Simulation summary

The (001) surface plane of Pt2Ta (Pnma, no. 62) (t_film = 12.8 Å) was studied in GGA-PBEsol, where its γ_surf equals 2.43 J/m².

A film with its surfaces parallel to the (11-20) planes of CoCu3Ni (thickness ~7 Å, Ir replacing the outermost Co atoms) was studied in r²SCAN (remark: doubtful), where its work function φ equals 4.54 eV.

Within r²SCAN, As2CsS7V (C2, no. 5) is found to have a heat of formation of -0.60 eV atom⁻¹.

Within r²SCAN, the (101) surface of Zr4NiBi2 (I4/mcm) (6.9 Å film) is found to have a theoretical energy gap of 0.00 eV.

In experiments on bulk GeMg2 (antifluorite, Fm-3m), the band gap is 0.54 eV (298 K, indirect). Within HSE06@PBE, the (111) surface plane of antifluorite GeMg2 (Fm-3m, no. 225) (t_film = 11.0 Å) is found to have a theoretical energy gap of 0.96 eV.

AsSZr (Immm, no. 71) was studied in PET-MAD-S 1.6 (machine-learned potential), where its Hill shear modulus equals 55.49 GPa, its VRH-averaged elastic modulus E equals 139.4 GPa, its ν (Hill average) equals 0.256, its polycrystalline longitudinal elastic wave velocity vl equals 5.486 km/s, its polycrystalline shear wave velocity equals 3.142 km/s and its θD from elastic constants equals 386.0 K.

Within r²SCAN, the (11-20) surface plane of Ir2NiRu3 (P3m1, no. 156) (t_film = 8.1 Å) is found to have a γ_surf of 3.27 J/m².

AgInMg2Se4 (I-42m, no. 121) was studied in r²SCAN, where its me* equals 0.17 m0.

As6Mo2NbTa (Cm, no. 8) was studied in GGA-PBEsol, where its density of states N(E) averaged over approximately EF ± 0.4 eV equals 0.454 states/eV per atom and its MoNbAs3–MoTaAs3 mixing energy (C2/m endmembers as reference) equals -0.018 meV/atom.

Within r2SCAN+rVV10, a 2D sheet of ordered PtS0.5Se1.5 (remark: doubtful) is found to have an EA of 4.64 eV.

Within HSE06, YScRhPd (Imm2) is found to have an average volume per atom of 19.0 Å3/atom.

Within GGA-PBEsol, the (100) surface of Hf2IrSi2 (P4/mbm) (6.2 Å film) is found to have a γ_surf of 2.34 J/m².